DFT results

1. substrate-free HfO2 film 6 cation layers thick, cut parallel to the (100) plane of the non-polar Pbcn crystal, indexed on a 4.9 × 5.7 × 5.2 Å cell, with 1 HF taken up on each face per 30 Å² cell: r²SCAN+rVV10 (remark: not checked against measurements) cation interlayer distance d_1,2, counted from the surface and averaged over the two sides of the slab 2.450 Å, cation interlayer distance d_2,3, counted from the surface and averaged over the two sides of the slab 2.453 Å, cation interlayer distance d_3,4, counted from the surface and averaged over the two sides of the slab 2.447 Å
2. vacuum-separated ZrO2 (001) slab containing 2 cation planes and constructed from the non-centrosymmetric orthorhombic structure (space group Pca2_1), polar axis c, with 1 × (OH⁻ added on the positive face and H⁺ added on the negative face) per 27 Å² cell: r²SCAN+rVV10 (remark: not checked against measurements; it may have no barrier to the lower form; only metastable) cation layer 1–2 spacing (numbering from the +P face) 2.387 Å